Within BEEF-vdW, Hf$_{3}$IrPdIn$_{3}$ (No. 174) (+2% biaxial strain in the (11-20) plane, other dimensions held) is found to have a near-Fermi-level density of states (DOS, window half-width ≈ 0.2 eV) of 0.423 states/eV per atom.
Within PBEsol+DMFT, Pt$_{2}$PdSe$_{6}$ (No. 162) is found to have a largest paramagnetic-state d-shell local moment at long times of 0.055 μB, a largest instantaneous d-shell magnetic moment of 0.944 μB and a mass enhancement factor of 1.030.
CoB$_{2}$ (No. 59) was studied in RPA@r2SCAN, where its ΔE$_{f}$ equals 0.01 eV atom⁻¹.
Within r2SCAN meta-GGA, MgPd$_{4}$Zn$_{2}$Ga (No. 38) is found to have a ΔE$_{f}$ of -0.64 eV atom⁻¹.
Within TM, CaNi$_{2}$As$_{2}$ (No. 129) (-1.5% biaxial strain in the (001) plane) (remark: doubtful: the k-mesh, or the interpolation on it, may be too coarse) is found to have a near-Fermi-level density of states (DOS, window half-width ≈ 0.2 eV) of 0.600 states/eV per atom.
U$_{2}$Cr$_{3}$Si (No. 194) was studied in rev-vdW-DF2 (remark: doubtful: it includes the strain energy of another functional's geometry), where its ΔE$_{f}$ equals -0.09 eV atom⁻¹.
LuNi5 (P6/mmm) was studied in PBEsol+DMFT, where its largest paramagnetic-state d-shell local moment at long times equals 0.176 μB, its largest instantaneous d-shell magnetic moment equals 1.032 μB and its mass enhancement factor equals 1.753.
Within PET-MAD-S 1.6 (machine-learned potential), HfSTe (No. 166) (remark: doubtful: it includes the strain energy of another functional's geometry) is found to have a ΔE$_{f}$ of -1.40 eV atom⁻¹.